First-principles data

Formula & Space group & System & observed & Method & Remark & Effective mass of electrons [m₀] \\
\hline
alpha-O & - & - & - & LDA & - & 2.40 \\
CsAs4N3O6 & P6/mmm & - & - & SOGGA & - & 0.43 \\
Mg4P2ClI & R-3m, No. 166 & - & - & PBEsol & - & 0.31 \\
PInO3 & Pnma, No. 62 & - & - & r2SCAN & - & 1.82 \\
Al2Te3 & I4_1md, No. 109 & - & - & WC & - & 0.36 \\
C10H8ClNO2S & P-1 & - & - & r2SCAN+D3(BJ) & doubtful & 3.32 \\
C2As2F12N2Te4 & P21/c & at 3 GPa & - & rVV10 & - & 1.01 \\
Sc2LuMg3N3O3 & C2/m, No. 12 & - & - & HLE17 & - & 0.37 \\
BaSrRhH5 & Imm2 & - & - & r2SCAN & - & 0.66 \\
Cd3SSe2 & P3m1, No. 156 & - & - & TPSS & - & 0.10 \\
MoAu2O4 & Fd-3m, No. 227 & - & - & MGGAC & - & 1.24 \\
NbGaBa2O6 & P4/mmm, No. 123 & uniaxial strain ε = -2.4% along [100] & - & PBEsol & doubtful & 0.41 \\
MoKBr6 & R-3m, No. 166 & - & - & MS0 & - & 1.39 \\
C10H24P2O4 & C2/m, No. 12 & - & - & HSE06+D3(BJ) & - & 1.78 \\
Al3Ga2AsSb4 & Cm, No. 8 & ε = +2% along [010], all other strain components zero & - & PBEsol & - & 0.04 \\
Al2Ag2S3Te & C2, No. 5 & uniaxial strain ε = +0.8% along [001] & - & PBEsol & - & 0.19 \\
Sn2PbCaO6 & Pmm2, No. 25 & - & - & PBEsol & - & 0.26 \\
C7H9NO2Se & P1, No. 1 & at the lattice parameters of C7H9NO2S & - & HSE06+D3(BJ) & doubtful & 2.36 \\
C8H18N2S4 & C2/m, No. 12 & - & - & rVV10 & - & 1.59 \\
CN6O & Pnma & +1.5% biaxial strain in the (001) plane & - & LDA & doubtful: the differences between the cells may be largely numerical noise or rounding & 3.25 \\
C3H5NS2 & P-1, No. 2 & pressurized to 4.5 GPa & - & rVV10 & - & 2.17 \\
RbCl & R3m, No. 160 & - & RbCl (Fm-3m): electron mass = 1.03 m_e (polaron mass, cyclotron resonance) & SOGGA & - & 0.43 \\
CuC2N3 & Pnma, No. 62 & pressurized to 4 GPa & - & r2SCAN & doubtful & 0.67 \\
TaLuS4 & P2/c, No. 13 & - & - & r2SCAN & - & 1.20 \\